r2SCAN+rVV10 gives the clean distorted cubic TaN(100) surface with an adsorbed Sb_6 cluster (lowest-energy isomer identified, without surface reaction) (remark: this method missed its lab check; the slab's magnetism may be an artefact; a soft, vacancy-free slab, unlike the real crystal) a binding energy per atom relative to isolated adatoms (positive = bound) of 0.39 eV.
GGA-PBEsol gives a 6-atom gold cluster supported on monolayer PtSe₂ in the 1T phase (lowest-energy isomer identified, without surface reaction) (remark: the same calculation in r2SCAN+rVV10 missed its lab check) a binding energy per atom relative to isolated adatoms (positive = bound) of 0.95 eV, a detachment energy of one atom to an isolated adatom of 1.50 eV, an E/atom above the bulk metal of 1.09 eV, an Eb = (E_slab + n E_atom − E_cluster/slab)/n of 2.64 eV, a splitting energy into 4-atom + 2-atom adsorbed clusters of 1.98 eV and a splitting energy into 3-atom + 3-atom adsorbed clusters of 1.83 eV.
r2SCAN+rVV10 predicts that a 5-atom Re cluster on monolayer WS2 (lowest form found, unreacted with the surface) (remark: this method missed its lab check; the intact adatom is only metastable) has a binding energy per atom relative to isolated adatoms (positive = bound) of 3.20 eV.
r2SCAN+rVV10 predicts that a supported Fe3 cluster on low-cristobalite SiO₂(101) covered with OSiMe3 at 2.4 groups/nm² and OH at 2.4 groups/nm² (lowest-energy isomer identified, without surface reaction) (remark: this method missed its lab check; may include a change of the surface itself; an atom lies within the surface; rests on an intact structure that is metastable against reacting with the surface) has a binding energy per atom relative to isolated adatoms (positive = bound) of 1.15 eV, a detachment energy of one atom to an isolated adatom of 2.08 eV, an E/atom above the bulk metal of 3.00 eV and an Eb = (E_slab + n E_atom − E_cluster/slab)/n of 1.89 eV.